First-principles data

r2SCAN+rVV10 with HSE06 band edges run on I41md NbAs(103) on Fm-3m Mg2Si(111) (remark: this method failed a lab check: a barrier's change between two metals on one substrate) finished: Ec − EF at the interface = 0.309 eV, EF − Ev at the interface = 0.229 eV